Computed values

formula & case & method & remark & result \\
\hline
gas-phase reaction Ti(C5Me5)(OMe)3 + SiH4 → Ti(C5Me5)H(OMe)2 + SiH3(OMe) & - & r²SCAN-D4//PBE0-D3(BJ) & not checked against measurements & ΔH_298K for the reaction 57.3 kJ mol⁻¹ \\
gas-phase reaction PH2(OMe) → PH + MeOH & - & PBE0-D3(BJ) & not checked against measurements & ΔH_298K for the reaction 213.8 kJ mol⁻¹; ΔS_rxn at 298 K and 1 bar 152 J/(mol K) \\
gas-phase reaction Ag(dmap) + H2O → Ag(OH) + Hdmap & dmap: 1-dimethylamino-2-propoxo & ωB97M-V//PBE0-D3(BJ) & not checked against measurements & ΔH_298K for the reaction 36.6 kJ mol⁻¹; ΔG_rxn at 298 K and 1 bar 29 kJ mol⁻¹; ΔG_rxn at 500 K and 1 bar 24 kJ mol⁻¹; ΔG_rxn at 700 K and 1 bar 20 kJ mol⁻¹ \\
silylation channel of the gas-phase Zn(CH3)2 + Si2H6 reaction leading to Zn(SiH3)(CH3) + SiH3CH3 & - & PW6B95-D3(BJ)//ωB97X-D3(BJ) & not checked against measurements & 298 K reaction enthalpy -34.4 kJ mol⁻¹ \\
gas-phase reaction SiHCl3 + NH3 → SiCl3(NH2) + H2 & - & PBE0-D3(BJ) & - & ΔH_298K for the reaction -54.8 kJ mol⁻¹; ΔS_rxn at 298 K and 1 bar -18 J/(mol K) \\
gas-phase reaction AlFI2 → AlI2 + F & - & PBE0-D3(BJ) & not checked against measurements & ΔH_298K of reaction 597.2 kJ mol⁻¹; ΔS_rxn (298 K, 1 bar) 137 J/(mol K) \\
gas-phase reaction CH3CH2CH2CH2CH3 → CH3CH2CH2 + C2H5 & - & RPBE//PBE0-D3(BJ) & - & ΔH_298K of reaction 317.5 kJ mol⁻¹ \\
gas-phase reaction Ru(EtCp)2 + H2 → Ru(EtCp)H + EtCpH & - & CCSD(T)//PBE0-D3(BJ) & not checked against measurements & ΔH_298K for the reaction 374.3 kJ mol⁻¹ \\
gas-phase protolysis IrCp(CO)2 + N2H4 → Ir(NH2NH)(CO)2 + CpH & - & CCSD(T)//ωB97X-D3(BJ) & the same calculation in ωB97M-V missed its lab check on transition metals' reaction enthalpies & 298 K reaction enthalpy 92.7 kJ mol⁻¹ \\
gas-phase reaction CH3CHCHN(CH3)CH3 → HN(CH3)2 + CH3CCH & - & CCSD(T)//PBE0-D3(BJ) & not checked against measurements & ΔH_298K of reaction 138.5 kJ mol⁻¹ \\
the gas-phase reaction Al(N(CH3)2)Cl2 → AlHCl2 + CH3NCH2 & - & optB88-vdW//PBE0-D3(BJ) & not checked against measurements & ΔH_298K of reaction 171.0 kJ mol⁻¹ \\
gas-phase reaction Ge(iBu)Cl3 → GeHCl3 + Me2C=CH2 & - & ωB97M-V//PBE0-D3(BJ) & not checked against measurements & ΔH_298K for the reaction 123.4 kJ mol⁻¹; ΔG_rxn at 298 K and 1 bar 75 kJ mol⁻¹; ΔG_rxn at 500 K and 1 bar 39 kJ mol⁻¹; ΔG_rxn at 700 K and 1 bar 3 kJ mol⁻¹ \\
gas-phase reaction CH2CHCHCH2 → CH2CHCCH + H2 & - & CCSD(T)//PBE0-D3(BJ) & not checked against measurements & ΔH_298K of reaction 179.4 kJ mol⁻¹ \\
gas-phase formation of RuO(NH2NH)F3 and HF from RuOF4 and N2H4 by protonolysis & - & PW6B95-D3(BJ)//ωB97X-D3(BJ) & the same calculation in ωB97M-V missed its lab check on transition metals' reaction enthalpies & 298 K reaction enthalpy -142.3 kJ mol⁻¹ \\
the gas-phase reaction InMe2(OiPr) + H2O → InMe2(OH) + iPrOH & - & ωB97M(2)//PBE0-D3(BJ) & not checked against measurements & ΔH_298K for the reaction 2.9 kJ mol⁻¹ \\
gas-phase reaction Al(MeCp)I2 → AlHI2 + cyclo[C(CH2)CHCHCHCH] & - & optB88-vdW//PBE0-D3(BJ) & not checked against measurements & ΔH_298K of reaction 174.4 kJ mol⁻¹ \\
gas-phase reaction NbCp(CO)4 → Nb(CO)4 + Cp & - & CCSD(T)//PBE0-D3(BJ) & not checked against measurements & ΔH_298K of reaction 482.2 kJ mol⁻¹ \\
gas-phase reaction Ru(C2H5)Cp(CO)2 + SiH(NH2)3 → RuHCp(CO)2 + Si(NH2)3(CH2CH3) & second reactant: a molecular model of a hydride on nitride; surface modeled: silicon nitride & PBE0-D3(BJ)//ωB97X-D3(BJ) & not checked against measurements & 298 K reaction enthalpy -70.5 kJ mol⁻¹ \\
gas-phase abstraction Ru(C2H5)Cp(CO)2 + Cl → Ru(C2H4)Cp(CO)2 + HCl & - & PW6B95-D3(BJ)//ωB97X-D3(BJ) & the same calculation in ωB97M-V missed its lab check on transition metals' reaction enthalpies & 298 K reaction enthalpy -56.9 kJ mol⁻¹ \\
gas-phase ligand exchange ScCp3 + AlH3 → ScHCp2 + AlH2Cp & - & PBE0-D3(BJ)//ωB97X-D3(BJ) & not checked against measurements & 298 K reaction enthalpy 21.9 kJ mol⁻¹ \\
gas-phase reaction SiI3N(C(CH3)(NCH(CH3)2))(CH(CH3)2) → SiI3NHCH(CH3)2 + CH3CH(CH3)NCCH2 & - & r²SCAN-D4//PBE0-D3(BJ) & not checked against measurements & ΔH_298K of reaction 137.4 kJ mol⁻¹ \\
the gas-phase abstraction TaF5 + SiCl3 → TaF4 + SiCl3F & - & PW6B95-D3(BJ)//ωB97X-D3(BJ) & the same calculation in ωB97M-V missed its lab check on transition metals' reaction enthalpies; strong spin-orbit coupling is left out & 298 K reaction enthalpy -60.0 kJ mol⁻¹ \\
vapor-phase conversion of SiF4 and CH3 into SiF3 and CH3F by an abstraction mechanism & - & CCSD(T)//ωB97X-D3(BJ) & - & 298 K reaction enthalpy 233.8 kJ mol⁻¹ \\
gas-phase reaction Zn(NiPr2)2 → Zn(NHiPr)(NiPr2) + propene & - & CCSD(T)//PBE0-D3(BJ) & not checked against measurements & ΔH_298K for the reaction 79.2 kJ mol⁻¹ \\
gas-phase reaction Hf(CH3O)(MeCp)2(CH3) → Hf(MeCp)2(CH3) + CH3O & - & rev-vdW-DF2//PBE0-D3(BJ) & not checked against measurements & ΔH_298K of reaction 435.0 kJ mol⁻¹ \\
the gas-phase reaction IrCl(PF3)2 + NH3 → Ir(NH2)(PF3)2 + HCl & - & ωB97M-V//PBE0-D3(BJ) & not checked against measurements & ΔH_298K for the reaction 56.3 kJ mol⁻¹; ΔG_rxn at 298 K and 1 bar 59 kJ mol⁻¹; ΔG_rxn at 500 K and 1 bar 60 kJ mol⁻¹; ΔG_rxn at 700 K and 1 bar 60 kJ mol⁻¹ \\
gas-phase reaction ScEt3 + H2O → ScEt2(OH) + C2H6 & - & ωB97M(2)//PBE0-D3(BJ) & not checked against measurements & ΔH_298K for the reaction -201.4 kJ mol⁻¹ \\
gas-phase reaction SiH3(NH2) → SiH2 + NH3 & - & PBE0-D3(BJ) & not checked against measurements & ΔH_298K for the reaction 276.5 kJ mol⁻¹; ΔS_rxn at 298 K and 1 bar 136 J/(mol K) \\
gas-phase reaction Hf(CH3O)3Cp + B(OH)(OSiH3)2 → Hf(OB(OSiH3)2)(CH3O)3 + CpH & second reactant: a molecular model of boron's hydroxyl; surface modeled: silica & ωB97M-V//ωB97X-D3(BJ) & not checked against measurements & 298 K reaction enthalpy -1.5 kJ mol⁻¹; reaction free energy ΔG at 100 °C and 1 bar -2.8 kJ mol⁻¹; reaction free energy ΔG at 200 °C and 1 bar -2.3 kJ mol⁻¹; reaction free energy ΔG at 300 °C and 1 bar -1.6 kJ mol⁻¹; reaction free energy ΔG at 400 °C and 1 bar -0.7 kJ mol⁻¹ \\
gas-phase reaction Hf(N(CH3)2)3Cp → Hf(CH3NCH2)(N(CH3)2)Cp + HN(CH3)2 & - & ωB97M-V//PBE0-D3(BJ) & not checked against measurements & ΔH_298K of reaction 218.2 kJ mol⁻¹ \\
gas-phase reaction Cu(dmap)2 + H2O → Cu(OH)(dmap) + Hdmap & dmap: 1-dimethylamino-2-propoxo & PBE0-D3(BJ) & not checked against measurements & ΔH_298K for the reaction 86.1 kJ mol⁻¹; ΔS_rxn at 298 K and 1 bar 69 J/(mol K) \\
the gas-phase silylation CuCl + SiH4 → Cu(SiH3) + HCl & - & r²SCAN-D4//ωB97X-D3(BJ) & not checked against measurements & 298 K reaction enthalpy 49.0 kJ mol⁻¹ \\